Computed values

formula & case & method & Bader charge of the reacting Cu atom at the transition state [e] & Bader charge of the reacting C atom at the transition state [e] & Bader charge of the reacting F atom at the transition state [e] \\
\hline
Cu (111) surface, no adsorbates & etch step CF4(g) → CF3 (on 1 Cu) + F (on 3 Cu) (CF4 breaking its C-F bond), 0.88 nm² cell & r²SCAN+rVV10 & 0.13 & 2.20 & -0.67 \\